DFT results

Compound & Symmetry & Case & Functional & Remark & Formation energy [eV per atom] \\
\hline
Fe$_3$SSe$_2$ & P4/nmm & - & rev-vdW-DF2 & - & -0.40 \\
CdSnCu$_2$O$_4$ & C2 & - & r2SCAN+D3(BJ) & doubtful: it includes the strain energy of another functional's geometry & -0.86 \\
ordered Cd$_{0.5}$Mg$_{0.5}$Te & P3m1 & - & optB88-vdW & doubtful: it includes the strain energy of another functional's geometry & -0.70 \\
HfWTi$_2$Si$_4$ & Pm & - & PBEsol & - & -0.64 \\
K3AuH4O4 & Imm2 & - & SevenNet-l3i5 (machine-learned potential) & - & -1.04 \\
ordered Hg$_{0.5}$Zn$_{0.5}$S & P3m1 & - & PBE & doubtful: it includes the strain energy of another functional's geometry & -0.43 \\
Cs$_2$KVF$_6$ & R-3m & - & PBE+U & - & -3.20 \\
ordered Cd$_{0.75}$Zn$_{0.25}$S & Cm & - & PBE & - & -0.69 \\
ordered Ga$_{0.5}$Al$_{0.5}$As & Cm & Cm configuration & PET-MAD-S 1.6+D3(BJ) (machine-learned potential) & - & -0.52 \\
ZrPtSi$_2$ & Pmc2$_1$ & - & PET-OMAD-S (machine-learned potential) & - & -0.68 \\
Ho$_9$Co$_2$P$_4$ & P4/mbm & - & PBE & - & -0.90 \\
Mn$_2$Co$_3$Ni$_3$ & P4mm & - & PBE & - & 0.00 \\